Computed values

Task: estimate the HSE06 result for wurtzite-derived Zn₃WN₄.
Answer: calculated smallest valence-to-conduction band separation at the same k-point 4.08 eV

Task: estimate the r2SCAN result for LuFe2Al10 (Cmcm).
Answer: mass per unit volume 4.72 g/cm³, ΔE vs. competing phases -6 meV atom⁻¹, cohesive energy of the solid 4.10 eV/atom and total density of states (TDOS) at EF 0.28 per eV per atom

Q: What does r2SCAN give for the (121) Fe₄Al surface (I4/m)?
A: The surface energy is 2.17 J m-2.

Q: What does r2SCAN+rVV10 give for In₄Sb₃As (P4̄3m) (remark: without scattering by electrons)?
A: The κL along a at 300 K (BTE, r2SCAN) is 11.31 W/(m·K), the lattice thermal cond. κ_latt ∥ b (T = 300 K, r2SCAN, Boltzmann eq.) is 11.31 W/(m·K), the lattice thermal conductivity along the c axis at 300 K (BTE, r2SCAN) is 11.31 W/(m·K), the average lattice thermal conductivity κL at 300 K without isotope scattering (Boltzmann transport equation, r2SCAN) is 11.34 W/(m·K) and the largest principal value of the r2SCAN BTE lattice thermal conductivity tensor at 300 K is 11.31 W/(m·K).